r²SCAN+U gives the (110) surface of CaV3O7 in Pnma (ending in O over V, from the bulk band edges) an electron affinity of 3.51 eV.